{"formula": "Ru2PdNiSiGe3", "sg": "P1, #1", "case": "P1 ordering, 17% unlike pairs", "xc": "r2SCAN", "density of states within about 0.4 eV of the Fermi level [states/eV per atom]": 0.323}
{"formula": "Sn4Hg3PbSe2Te6", "sg": "Pm", "xc": "PBEsol", "density of states within about 0.4 eV of the Fermi level [states/eV per atom]": 0.328}
{"formula": "CdI2-type iron dibromide", "case": "ferromagnetic alignment", "xc": "HSE06", "remark": "doubtful: the run may have ended in a false, metastable or unconverged electronic or spin state", "density of states within about 0.4 eV of the Fermi level [states/eV per atom]": 0.523, "spin polarisation near the Fermi level [%]": -100}
{"formula": "Ge3Si2C", "sg": "P3m1, #156", "case": "+2% (10-10) biaxial strain", "xc": "r2SCAN", "density of states within about 0.4 eV of the Fermi level [states/eV per atom]": 0.117, "energy relative to the unstrained cell [meV/atom]": 9.585, "mean in-plane stress, positive in tension [GPa]": 4.178}
{"formula": "Sn2VTe4", "sg": "P-1, #2", "xc": "PBEsol", "density of states within about 0.4 eV of the Fermi level [states/eV per atom]": 0.563, "largest spin moment on one atom [μB]": 2.107}
{"formula": "manganese diboride (MnB2)", "sg": "P6/mmm, #191", "observed": "ordered moment 2.6 μB (for Mn, 77 K)", "xc": "WC", "density of states within about 0.4 eV of the Fermi level [states/eV per atom]": 0.272, "largest spin moment on one atom [μB]": 2.175}
{"formula": "uranium dodecaboride (UB12)", "sg": "Fm-3m, #225", "xc": "r²SCAN-L", "density of states within about 0.4 eV of the Fermi level [states/eV per atom]": 0.298}
{"formula": "Mg3CdPbO6", "sg": "R3m, #160", "xc": "PBEsol", "density of states within about 0.4 eV of the Fermi level [states/eV per atom]": 0.410}